Simulation summary

tetragonal yttrium scandium arsenide Y4ScAs5 [I4/m] | PET-OMat-S (machine-learned potential) | isotropic shear modulus μ (Hill approximation) 47.79 GPa | VRH-averaged elastic modulus E 118.0 GPa | single-crystal elastic constant C11 159.2 GPa | single-crystal elastic constant C12 38.84 GPa | single-crystal elastic constant C13 24.41 GPa | single-crystal elastic constant C33 172.1 GPa